| Formula | System | Method | Remark | FS segregation energy with the solute in its most stable site on either fracture surface, substitutional site in bulk Rh as zero (negative = bound) [eV] |
|---|---|---|---|---|
| Mn at the Σ5 (001) twist boundary in face-centred cubic Rh | one impurity atom per 0.72 nm² | r²SCAN | not checked against measurements | -0.31 |